Computed values

trigonal Ta2WMoSe8 (space group P3m1, #156), phosphorus replacing selenium (site 1 of 8), on 1 of 24 sublattice sites / SevenNet-0 (machine-learned potential) (remark: doubtful: it includes the strain energy of another functional's geometry) / substitution energy E_sub: 0.43 eV